DFT results

## chalcopyrite AGSe, lattice fixed to that of NaGaSe2
GGA-PBEsol results
mean distance to the nearest neighbour: 2.564 Å
mean distance from the Ag site to its 4 nearest neighbours: 2.790 Å

## tetragonal lanthanum niobate (LaNbO4) (I41/a), +2% (001) biaxial strain, out-of-plane dimension fixed
GGA-PBE results
mean distance to the nearest neighbour: 1.992 Å
shortest distance from O to its first shell of neighbours: 1.882 Å
longest distance from O to its first shell of neighbours: 1.882 Å

## orthorhombic Hf2TiN3 (Immm), +1.6% (001) biaxial strain, out-of-plane dimension fixed
GGA-PBE results
mean distance to the nearest neighbour: 2.239 Å
shortest distance from Hf to its first shell of neighbours: 2.234 Å
longest distance from Hf to its first shell of neighbours: 2.267 Å

## tetragonal Ni6SiS2 (I4mm), lattice fixed to that of Ni6SiSe2
GGA-PBEsol results
mean distance to the nearest neighbour: 2.291 Å
mean distance from the S site to its first shell of neighbours: 2.342 Å